Calculated properties

compound, symmetry, method, result
Fe1 Lu2 Mn1 O6, P21/c, r2SCAN meta-GGA, crystallographic density Dx 8.49 g/cm³; cohesive energy per atom 6.24 eV per atom
Be2 La1 Rh3, P6/mmm, r2SCAN meta-GGA, crystallographic density Dx 8.79 g/cm³; signed distance to the hull of all other phases (positive above) -18 meV per atom; cohesive energy per atom 5.34 eV per atom; DOS at the Fermi level 0.42 per eV per atom